Calculated properties

Crystal & System & Method & Remark & Result \\
\hline
bare NiSi (010) substrate (Pnma axes, b < a, c) & C atom (in C4H10Al; bonded to 2 H, C and Al) of reacted AlEt3 (split into C4H10Al (on Ni) and C2H5 (on Si)), coverage 0.89 per nm² & PBEsol ΔSCF on r²SCAN+rVV10 geometries & not checked against measurements; the thin slab distorts; the surface is metastable, as it has a lower form; other products may be lower & core-level C 1s binding-energy shift (relative to C bonded to 2 H, C and Al in gaseous AlEt3, after adding the adsorbate-free surface's work function) -0.96 eV \\
reaction Rh(acac)(CO)2* + O* → Rh(CO)2* + CH3C(O)2CHC(CH3)O* on Rh(211) & acac: acetylacetonate & rev-vdW-DF2 & - & Rh-O separation at the saddle point for the dissociating bond 2.76 Å; TS C···O distance (bond formation) 1.54 Å; rigid-slab imaginary frequency at the first-order saddle point, given as a positive number 48 1/cm; q$_{Bader}$(ads) at the TS -1.35 e; zero-point vibrational energy correction to the forward reaction barrier 0.02 eV \\